PBE+D3(BJ) gives InAlSeTe (space group Pm, monoclinic) a mean bond length at the Al site for 4-fold coordination of 2.575 Å.
DFT-PBEsol gives ScAlB2N4 (space group Pm, monoclinic) a mean bond length at the Al site for 4-fold coordination of 1.919 Å and a mean bond length at the Sc site for 4-fold coordination of 2.040 Å.
DFT-PBEsol predicts that YAlGaN3 (space group Cc, monoclinic) has a mean bond length at the Al site for 4-fold coordination of 1.892 Å and a mean bond length at the Ga site for 4-fold coordination of 1.954 Å.
DFT-r2SCAN gives ScAl2InO6 (space group Cm, monoclinic) a mean bond length at the Al site for 4-fold coordination of 1.864 Å and a mean bond length at the In site for 4-fold coordination of 2.115 Å.
DFT-PBEsol predicts that Al2InGaTe4 (space group I222, orthorhombic) has a mean bond length at the Al site for 4-fold coordination of 2.985 Å.
DFT-PBEsol predicts that Al2In2AsSb3 (space group Cmm2, orthorhombic) has a mean bond length at the Al site for 4-fold coordination of 2.631 Å.
DFT-PBEsol predicts that Sc2AlGaO6 (space group Cm, monoclinic) has a mean bond length at the Al site for 4-fold coordination of 1.800 Å and a mean bond length at the Ga site for 4-fold coordination of 1.845 Å.